Calculated properties

r2SCAN run on orthorhombic Sc3Zn11 in Immm, orthorhombic finished: interband ε2 (3 eV) = 12, interband ε2 (5 eV) = 8.6
r²SCAN+rVV10 run on triclinic ClF3Os in P-1, triclinic finished: electrons per atom (filled shells, Os 5d) = 5.5, band centre from the valence band top (filled shells, Os 5d) = -4.62 eV, electrons per atom (filled shells, Cl 3p) = 5.1, band centre from the valence band top (filled shells, Cl 3p) = -2.53 eV, electrons per atom (filled shells, F 2p) = 5.5, band centre from the valence band top (filled shells, F 2p) = -4.34 eV
r2SCAN run on NbNi4Pt in F-43m finished: permittivity at 633 nm (ε1) = -3.1, permittivity at 633 nm (ε2) = 33
r2SCAN run on Ba2AgAu4In3 in P-4m2 finished: volume = 26.1 Å³/atom
r2SCAN run on ScMgNiPt in F-43m finished: interband ε2 (0.5 eV) = 93, interband ε2 (0.75 eV) = 24, interband ε2 (1 eV) = 16, interband ε2 (1.25 eV) = 9.3, interband ε2 (1.5 eV) = 7.2, interband ε2 (2 eV) = 8.1
r2SCAN run on orthorhombic Ac2BrF5 in Immm, orthorhombic finished: hole mass (along b) = 4.5 m_e, hole mass (along c) = 11 m_e, hole mass (along a) = 14 m_e
r2SCAN run on hexagonal B6Cr2Sc in P6/mmm, hexagonal finished: mean Bader charge (Sc) = 1.55 e, mean Bader charge (Cr) = 1.09 e, mean Bader charge (B) = -0.62 e
r²SCAN+rVV10 shifted to the HSE06 gap run on orthorhombic BrClS2Sc2 in Pmm2, orthorhombic finished: refractive index at 589 nm (along a) = 2.41, refractive index at 589 nm (along b) = 2.52, refractive index at 589 nm (along c) = 2.25